Calculated properties

formula & case & theory & remark & result \\
\hline
solid Ga2(dmae)2(Me)4 & molecular crystal, space group Pna21, hypothetical packing copied from the In analogue & PBE0-D4//rev-vdW-DF2 & the same calculation in rev-vdW-DF2 missed its lab check on differences between like compounds; melting and decomposition are ignored; this method overstates metal-organics' vapor pressures, on average over tenfold & vapour pressure at 25 °C expressed as log₁₀(p/Pa) -0.2; vapour pressure at 50 °C expressed as log₁₀(p/Pa) 1.2; vapour pressure at 100 °C expressed as log₁₀(p/Pa) 3.4; vapour pressure at 150 °C expressed as log₁₀(p/Pa) 5.0; sublimation point at 1 Torr 343 K \\
amorphous In-Ga-Zn oxide (In:Ga:Zn = 5:1:6) & In atom (bonded to 6 O; 2.73 Å from the defect) at interstitial H (charge +1; as a hydroxyl; nearest metals Zn at 2.6 Å, In at 2.7 Å, In at 2.7 Å, In at 2.9 Å and Zn at 2.9 Å) & HSE06 on r2SCAN geometries & such values missed their lab check, which had only other elements; a learned potential made the glass & QCC C_Q for In-115 -204 MHz \\
charge-compensated Y-doped tetragonal ZrO$_{2}$ (P42/nmc) with Y on 6.25% of cation sites and vacancies on 1.56% of O sites & in-plane cell vectors of the polar phase's (111) plane scaled by -2% biaxial strain, own orientation of lowest energy, one special quasi-random Zr$_{30}$Y$_{2}$O$_{63}$ cell & HSE06 on r2SCAN+rVV10 geometries & not checked against measurements & computed E$_{gap}$ (counting any defect levels) 5.66 eV \\
gas-phase reaction Si(CH$_{3}$)$_{4}$ + HCOOH → Si(CH$_{3}$)$_{3}$(OCHO) + CH$_{4}$ & - & CCSD(T)//ωB97X-D3(BJ) & - & enthalpy of reaction at 298 K -109.8 kJ/mol \\
ZrO$_{2}$ in the polar orthorhombic Pca2_1 structure with Y replacing 3.12% and Ga replacing 3.12% of the cations, charge-balanced by vacancies on 1.56% of the O sites & fully relaxed, single Zr$_{30}$YGaO$_{63}$ SQS & r2SCAN+rVV10 & - & crystal volume per cation-sublattice site 33.97 Å3; mean polar displacement of the anions from their fluorite sites 0.259 Å \\
a-InGaZnO (In:Ga:Zn = 1:2:1) & O atom (bonded to 1 In and 2 Ga; 3.03 Å from the defect) at an O vacancy holding one H (charge -1; as H on metal; the missing O was bonded to 1 In, 2 Ga and 1 Zn; nearest metals Zn at 1.8 Å, In at 2.2 Å, Ga at 2.4 Å, Ga at 3.1 Å and Zn at 3.4 Å) & LAK on r2SCAN geometries & such values missed their lab check; a learned potential made the glass; it may ionize in a larger cell; metals trap two of the electrons, and in HSE06 such forms are almost never as stable as charge +1 & NQCC C_Q for ¹⁷O 5.41 MHz \\
amorphous SiO$_{2}$ (densified) & one NO molecule, at the migration bottleneck of one glass model, inside a ring with 7 Si and 7 O members, centred 1.9 Å from the nearest atom before gas insertion, tightest contact 2.23 Å from guest N to host O & r2SCAN+rVV10 & not checked against measurements; the glass is a bond-switching model; the search can miss sites where the gas takes an electron or reacts; a lower path may be missing & permeation barrier (highest point on the lowest-barrier path through the glass, relative to the free gas) 1.96 eV; diffusion energy barrier ΔE$_{diff}$ (top of the easiest pathway through the glass, with the lowest-energy site as zero) 1.94 eV; ZPE-corrected minus uncorrected permeation barrier 0.07 eV \\
gaseous TiH & name: titanium monohydride & ωB97M-V//ωB97X-D3(BJ) & - & cation relaxation energy (E$_{relaxed}$ − E$_{neutral}$ geometry) -0.03 eV; energy of the relaxed anion relative to the anion at the neutral geometry -0.01 eV \\
Al(N(CH$_{3}$)$_{2}$)Cl* → AlCl* + N(CH$_{3}$)$_{2}$* on the Al-terminated Al$_{3}$Ta(110) surface & - & r2SCAN+rVV10//rev-vdW-DF2 & the same calculation in rev-vdW-DF2 missed its lab check & reaction barrier measured from the adsorbed reactant 1.24 eV \\
Si$_{0.5}$Ge$_{0.5}$(100)(2×1) surface with one hydrogen atom bonded to each end of every dimer & surface Si atom (bonded to Si and 2 Ge, and to Ru of the adsorbate; 0.2 Å above the adsorbate-free surface's top heavy atom) beside reacted (benzene)(1,3-cyclohexadiene)ruthenium (turned into C12H15Ru (with H from the slab, on Si)), surface coverage 0.82 nm⁻² & PBEsol ΔSCF on r2SCAN+rVV10 geometries & its lab check passed, but had no case like this; one random arrangement of the alloy; other products may be lower & binding energy E$_{b}$ of the silicon 2p3/2 level with respect to the vacuum level of the surface without adsorbates (calibrated to one measured line) 104.22 eV; E$_{B}$(Si 2p3/2) − E$_{B}$(substrate Si 2p3/2) 0.14 eV \\
adsorbate-free Ru(0001) surface & ordered monolayer of the phosphonic acid C12H27O3P (R-PO(OH)2 → RPO3* + H2, R = dodecyl), 2-molecule cell, 4.54 molecules/nm² & optB88-vdW on rev-vdW-DF2 geometries & not checked against measurements & SAM formation energy per molecule vs the unfunctionalized surface and gas-phase precursor (negative if exothermic) -3.37 eV \\
non-crystalline InGaZnO$_{4}$ formed by cooling at 270 kelvin per picosecond & O atom (of a hydroxyl; neighbours Ga at 1.92 Å (which has 4 O), Ga at 2.12 Å (5 O), Zn at 2.28 Å (5 O); H at 1.014 Å; 1.01 Å from the defect) at interstitial H (charge -1; as a hydroxyl; nearest metals Ga at 2.5 Å, Ga at 2.6 Å, Zn at 2.6 Å, In at 2.7 Å and Ga at 2.8 Å) & r2SCAN ΔSCF & a learned potential made the glass; it may ionize in a larger cell; metals trap two of the electrons, and in HSE06 such forms are almost never as stable as charge +1; includes a lasting rearrangement of the glass; without the cell's charged background, about 0.2 eV higher per unit of positive charge & core-electron binding energy shift ΔCEBE of O 1s from the O mean in the defect-free film 2.07 eV \\